Simulation summary

Sr3Y2BiCu3FeO12 (Amm2) by r2SCAN+U → number of 4d electrons per yttrium atom in filled states 1.2, yttrium 4d band centre (filled states only, valence band top at zero) -3.70 eV, number of 6s electrons per bismuth atom in filled states 1.8, bismuth 6s band centre (filled states only, valence band top at zero) -9.76 eV, number of 6p electrons per bismuth atom in filled states 1.5, bismuth 6p band centre (filled states only, valence band top at zero) -3.64 eV